Computed values

* Mg diffusion along the Σ19 (331)[1-10] symmetric tilt grain boundary in fcc Al: r2SCAN (remark: this method missed its lab check) segregation energy from its most stable site in bulk Al (negative if bound) -0.27 eV